Simulation summary

compound  system  functional  remark  result
isolated Mn adatom on Rh(111) under 3% biaxial tensile strain  -  transition-state theory on PBEsol  not checked against measurements  rate per path of hopping in the easiest direction (25 °C) 3.7e+09 s⁻¹; rate per path of hopping in the easiest direction (100 °C) 1.4e+10 s⁻¹; rate per path of hopping in the easiest direction (250 °C) 6e+10 s⁻¹
pristine Ir(111)  Cl atom (in Cl3Mo; bonded to Mo, and to Ir of the surface; one of 2 alike) of the adsorbed product of the step MoCl4* → MoCl3* + Cl* (earlier: MoCl5 dissociates at its bond to Cl), surface coverage 0.98 nm⁻²  PBEsol ΔSCF on r2SCAN+rVV10 geometries  not checked against measurements; the product may have lower forms  core-level Cl 2p3/2 binding-energy shift (relative to Cl bonded to H in gaseous HCl, after adding the adsorbate-free surface's work function) -3.23 eV
amorphous In-Ga-Zn oxide (In:Ga:Zn = 1:4:1)  O atom (bonded to 1 In, 1 Ga and 1 Zn; 3.89 Å from the defect) at an O vacancy (charge +2; the missing O was bonded to 1 In and 2 Ga; nearest metals Ga at 2.1 Å, In at 2.1 Å, Ga at 2.6 Å, Ga at 3.0 Å and In at 3.5 Å)  r2SCAN  not checked against measurements; a learned potential made the glass; without the cell's charged background, about 0.2 eV higher per unit of positive charge; with the core hole its sign may differ  initial-state O 1s binding-energy shift (relative to its element's mean in the defect-free film) -0.31 eV; initial-state O 1s binding-energy shift (relative to the same atom without the defect) 0.19 eV
interstitial N near the interface of SiO2 on Si3N4  1.1 Å into the amorphous SiO2 from interface 2, bonded to 1 N + 1 Si at charge +1, bonded to 3 Si at charge -3  TASK  one site in one model; one charge is only metastable; its depth differs with its charge; the same calculation in HSE06 missed its lab check  transition level above valence band of amorphous Si3N4 (+1/-1) -0.07 eV